{"formula": "CsGa(SeO4)2", "sg": "C2/m", "xc": "r2SCAN+rVV10", "mass density [g/cm3]": 4.30, "decomposition energy (negative if stable) [meV per atom]": -45, "atomization energy per atom [eV atom⁻¹]": 3.95}
{"formula": "Ag2HgSiO4", "sg": "Fmm2", "xc": "r²SCAN", "mass density [g/cm3]": 7.34, "decomposition energy (negative if stable) [meV per atom]": 81, "atomization energy per atom [eV atom⁻¹]": 4.00}
{"formula": "TaW8", "sg": "R-3", "xc": "r²SCAN", "mass density [g/cm3]": 18.94, "decomposition energy (negative if stable) [meV per atom]": 1, "atomization energy per atom [eV atom⁻¹]": 8.02, "DOS(EF) [per eV per atom]": 0.34}
{"formula": "Mo3S3Br", "sg": "R-3", "xc": "r²SCAN", "mass density [g/cm3]": 5.53, "decomposition energy (negative if stable) [meV per atom]": 11, "atomization energy per atom [eV atom⁻¹]": 4.68}
{"formula": "Y5Al3Se12", "sg": "Ia-3d", "xc": "r2SCAN+rVV10", "mass density [g/cm3]": 4.71, "decomposition energy (negative if stable) [meV per atom]": 56, "atomization energy per atom [eV atom⁻¹]": 4.95}
{"formula": "Li2CdSiSe4", "sg": "P21", "xc": "r2SCAN+rVV10", "mass density [g/cm3]": 4.08, "decomposition energy (negative if stable) [meV per atom]": 8, "atomization energy per atom [eV atom⁻¹]": 3.47}
{"formula": "IrGa", "sg": "C2/m", "xc": "r²SCAN", "mass density [g/cm3]": 15.55, "decomposition energy (negative if stable) [meV per atom]": -8, "atomization energy per atom [eV atom⁻¹]": 5.42, "DOS(EF) [per eV per atom]": 0.22}
{"formula": "gallium sesquioxide", "sg": "Ia-3", "xc": "r²SCAN", "mass density [g/cm3]": 6.26, "decomposition energy (negative if stable) [meV per atom]": 34, "atomization energy per atom [eV atom⁻¹]": 4.89, "observed": "Ga2O3 (α (corundum), R-3c): density 6.4762 g/cm³ (297 K, X-ray density); Ga2O3 (β, monoclinic, C2/m): cohesive energy 4.9031 eV per atom (0 K)"}
{"formula": "KMgAs", "sg": "P4/nmm", "xc": "optB86b-vdW", "mass density [g/cm3]": 2.89, "decomposition energy (negative if stable) [meV per atom]": -118}
{"formula": "Cs5BiHfO3", "sg": "Cmc21", "xc": "r2SCAN+rVV10", "mass density [g/cm3]": 4.88, "decomposition energy (negative if stable) [meV per atom]": 125, "atomization energy per atom [eV atom⁻¹]": 3.91}
{"formula": "ZnSBr2", "sg": "C2", "xc": "r²SCAN", "mass density [g/cm3]": 3.40, "decomposition energy (negative if stable) [meV per atom]": 16, "atomization energy per atom [eV atom⁻¹]": 2.53}
{"formula": "Ba4Ni4SiO3(PO4)(P2O7)3", "sg": "P1", "xc": "r2SCAN+U", "mass density [g/cm3]": 4.27, "decomposition energy (negative if stable) [meV per atom]": 47}
{"formula": "In2AsO4I", "sg": "P-1", "xc": "r2SCAN+rVV10", "mass density [g/cm3]": 5.41, "decomposition energy (negative if stable) [meV per atom]": 26, "atomization energy per atom [eV atom⁻¹]": 4.14}
{"formula": "In2BiTe", "sg": "R-3m", "xc": "r2SCAN+rVV10", "mass density [g/cm3]": 7.90, "decomposition energy (negative if stable) [meV per atom]": 48, "atomization energy per atom [eV atom⁻¹]": 2.78, "DOS(EF) [per eV per atom]": 0.35}
{"formula": "Ru2B", "sg": "P-6m2", "xc": "r²SCAN", "mass density [g/cm3]": 10.47, "decomposition energy (negative if stable) [meV per atom]": 64, "atomization energy per atom [eV atom⁻¹]": 6.43, "DOS(EF) [per eV per atom]": 0.71}
{"formula": "CrTa2Re2O15", "sg": "C2", "xc": "r2SCAN+rVV10", "mass density [g/cm3]": 6.04, "decomposition energy (negative if stable) [meV per atom]": 40, "atomization energy per atom [eV atom⁻¹]": 6.10}
{"formula": "Hg6Cd11SnSe6S12", "sg": "P1", "case": "treated as non-magnetic", "xc": "r2SCAN+rVV10", "mass density [g/cm3]": 5.98, "atomization energy per atom [eV atom⁻¹]": 2.64}
{"formula": "BaLa10Ru7Rh3Si8O", "sg": "Amm2", "xc": "r²SCAN", "mass density [g/cm3]": 6.66, "decomposition energy (negative if stable) [meV per atom]": 46, "atomization energy per atom [eV atom⁻¹]": 5.69, "DOS(EF) [per eV per atom]": 0.44}
{"formula": "AgGe10O16", "sg": "C2", "xc": "r²SCAN", "mass density [g/cm3]": 5.74, "atomization energy per atom [eV atom⁻¹]": 4.76, "DOS(EF) [per eV per atom]": 0.055}
{"formula": "Ca3ZnC", "sg": "Pm-3m", "xc": "r²SCAN", "mass density [g/cm3]": 2.55, "decomposition energy (negative if stable) [meV per atom]": 296, "atomization energy per atom [eV atom⁻¹]": 2.97, "DOS(EF) [per eV per atom]": 0.62}
{"formula": "Zr12Au4C9Bi6", "sg": "P31m", "xc": "r²SCAN", "mass density [g/cm3]": 9.30, "decomposition energy (negative if stable) [meV per atom]": 65, "atomization energy per atom [eV atom⁻¹]": 5.99, "DOS(EF) [per eV per atom]": 0.25}
{"formula": "ScIr3Sn2", "sg": "P-6m2", "xc": "r²SCAN", "mass density [g/cm3]": 12.00, "atomization energy per atom [eV atom⁻¹]": 5.71, "DOS(EF) [per eV per atom]": 0.791}
{"formula": "W2Mo2C3", "sg": "Pmn21", "case": "treated as non-magnetic", "xc": "r²SCAN", "mass density [g/cm3]": 12.50, "atomization energy per atom [eV atom⁻¹]": 7.21, "DOS(EF) [per eV per atom]": 0.358}
{"formula": "Y5TaWO12", "sg": "C2", "xc": "r²SCAN", "mass density [g/cm3]": 6.56, "decomposition energy (negative if stable) [meV per atom]": 37, "atomization energy per atom [eV atom⁻¹]": 7.22}